First-principles data

| formula | space group | case | functional | ionisation energy [eV] |
|---|---|---|---|---|
| InBaLiCl6(11-20) | P312, #149 | 13.1 Å thick | HSE | 8.14 |